Computed values

Formula, Symmetry, Case, Method, Remark, Result
Zn2Cu3NiSe8, #44, -, r²SCAN, -, density of states N(E) averaged over approximately EF ± 0.4 eV 0.734 states/eV per atom; enthalpy of mixing ΔH_mix from the F-43m end members Zn5NiSe8 and Cu5NiSe8 8.669 meV per atom
Y4AsSe3, #221, "Lu replacing Y (Lu_Y) (next to 2 As and 4 Se), 1 out of 16", rev-vdW-DF2, -, density of states N(E) averaged over approximately EF ± 0.4 eV 0.435 states/eV per atom
Sc4CSe3, #65, "neutral vacant Sc site (Vac_Sc) (12-fold site), 32 atoms per supercell", HSE, -, density of states N(E) averaged over approximately EF ± 0.4 eV 0.256 states/eV per atom
Cu3SbSe4, Pmn21, "neutral Cu vacancy (site 2 of 2), 32-atom cell", PBEsol+D3(BJ), -, density of states N(E) averaged over approximately EF ± 0.4 eV 0.405 states/eV per atom
In3Te4, P-43m, -, r²SCAN, -, density of states N(E) averaged over approximately EF ± 0.4 eV 0.528 states/eV per atom
NbMoCr4, #216, "Re replacing Mo (Re_Mo), 1 out of 4", GAM, -, density of states N(E) averaged over approximately EF ± 0.4 eV 1.359 states/eV per atom
Sc2ZrN3, #164, "Ti replacing Zr (Ti_Zr), 1 out of 4", r2SCAN+SOC, -, density of states N(E) averaged over approximately EF ± 0.4 eV 0.193 states/eV per atom
TiS, P-6m2, "Cu substituting for Ti, 1 in 18", SG4, -, density of states N(E) averaged over approximately EF ± 0.4 eV 0.450 states/eV per atom
Ti2TaVN2, #99, -, r²SCAN, -, density of states N(E) averaged over approximately EF ± 0.4 eV 0.494 states/eV per atom
Rh4SiP, R-3m, "Se substituting for P, 1 in 4", r2SCAN+D3(BJ)-ATM, -, density of states N(E) averaged over approximately EF ± 0.4 eV 0.458 states/eV per atom
Nb5Ru6Pt, #12, "Zr replacing Nb (Zr_Nb) (site 3 of 3), 1 out of 10", vdW-DF-C09, -, density of states N(E) averaged over approximately EF ± 0.4 eV 0.739 states/eV per atom
Co5NiS8, I-4m2, "neutral Co vacancy (6-fold site), 28-atom cell", DFT-LDA, -, density of states N(E) averaged over approximately EF ± 0.4 eV 0.625 states/eV per atom
In7AsSb6, #8, "Pb replacing In (Pb_In) (site 7 of 7), 1 out of 21", HSE, -, density of states N(E) averaged over approximately EF ± 0.4 eV 0.080 states/eV per atom
Ga3Al5N7As, Cm, "neutral N vacancy (site 1 of 7), 32-atom cell", HSE, -, density of states N(E) averaged over approximately EF ± 0.4 eV 0.077 states/eV per atom
edgarite (Nb3FeS6), -, "Zn replacing Fe (Zn_Fe), 1 out of 4", r²SCAN, "doubtful: the run may have ended in a false, metastable or unconverged electronic or spin state", density of states N(E) averaged over approximately EF ± 0.4 eV 0.265 states/eV per atom; spin polarisation of the electronic states near the Fermi level 35.94 %; net spin magnetic moment per cell 2.732 Bohr magnetons; largest atomic spin magnetic moment 1.432 Bohr magnetons
K2NiF4-type Sr2VO4, -, -, r²SCAN, -, density of states N(E) averaged over approximately EF ± 0.4 eV 0.266 states/eV per atom; spin polarisation of the electronic states near the Fermi level 93.75 %; largest atomic spin magnetic moment 0.986 Bohr magnetons
Nb7Au, #123, "neutral B interstitial (B_i), 32 atoms per supercell", GGA-PBEsol, -, density of states N(E) averaged over approximately EF ± 0.4 eV 0.851 states/eV per atom
LaNi4Si, Cmmm, "Zr substituting for La, 1 in 6", HSE, -, density of states N(E) averaged over approximately EF ± 0.4 eV 0.429 states/eV per atom
Cu3Sn, #194, "Mn replacing Cu (Mn_Cu), doped with 16.7% manganese", SCAN+rVV10, -, density of states N(E) averaged over approximately EF ± 0.4 eV 0.309 states/eV per atom; spin polarisation of the electronic states near the Fermi level -18.39 %; net spin magnetic moment per cell 4.149 Bohr magnetons; largest atomic spin magnetic moment 3.905 Bohr magnetons
SrAu4Zn6, #187, "Cd replacing Au (Cd_Au) (9-fold site), doped with 8.33% cadmium", r2SCAN+SOC, -, density of states N(E) averaged over approximately EF ± 0.4 eV 0.343 states/eV per atom
ScAu2AgGa2, #164, "Hf replacing Sc (Hf_Sc), 1 out of 6", r²SCAN, -, density of states N(E) averaged over approximately EF ± 0.4 eV 0.433 states/eV per atom
SrCaGa4, F-43m, "Na substituting for Sr, 25% Na", DFT-LDA, -, density of states N(E) averaged over approximately EF ± 0.4 eV 0.453 states/eV per atom
BaFe2C2, I4/mmm, "neutral Fe interstitial, 25-atom cell", r²SCAN, doubtful, density of states N(E) averaged over approximately EF ± 0.4 eV 0.577 states/eV per atom; spin polarisation of the electronic states near the Fermi level -28.84 %; net spin magnetic moment per cell 4.344 Bohr magnetons; largest atomic spin magnetic moment 1.493 Bohr magnetons
AlB2-type HfB2, #191, "Rh replacing Hf (Rh_Hf), 1 out of 8", r²SCAN, -, density of states N(E) averaged over approximately EF ± 0.4 eV 0.199 states/eV per atom
V3Al2C, #213, -, DFT-LDA, -, density of states N(E) averaged over approximately EF ± 0.4 eV 0.554 states/eV per atom
Sc4Pt2AgZn, #166, "neutral Sc on the Pt site (Sc_Pt), 32 atoms per supercell", HSE, -, density of states N(E) averaged over approximately EF ± 0.4 eV 0.498 states/eV per atom
PuNTe, #129, "neutral vacant Te site (Vac_Te), 24 atoms per supercell", rVV10, -, density of states N(E) averaged over approximately EF ± 0.4 eV 1.492 states/eV per atom; spin polarisation of the electronic states near the Fermi level 66.42 %; net spin magnetic moment per cell 29.96 Bohr magnetons; largest atomic spin magnetic moment 3.723 Bohr magnetons
V3W, P4/mmm, "Nb substituting for W, 1 in 8", DFT-LDA, -, density of states N(E) averaged over approximately EF ± 0.4 eV 1.372 states/eV per atom
IrB2, #59, -, r²SCAN, -, density of states N(E) averaged over approximately EF ± 0.4 eV 0.263 states/eV per atom
W2Ir9Pt, P4/mmm, "neutral W-on-Ir antisite (site 3 of 4), 48-atom cell", HISS, -, density of states N(E) averaged over approximately EF ± 0.4 eV 0.414 states/eV per atom
Ag6GaAl, P4/mmm, "Cd substituting for Ag (next to 8 Ag and 4 Ga), 1 in 24", r²SCAN, -, density of states N(E) averaged over approximately EF ± 0.4 eV 0.290 states/eV per atom
Ti7Sn4, #12, "Bi replacing Sn (Bi_Sn) (10-fold site), 1 out of 12", GGA-PBEsol, -, density of states N(E) averaged over approximately EF ± 0.4 eV 1.025 states/eV per atom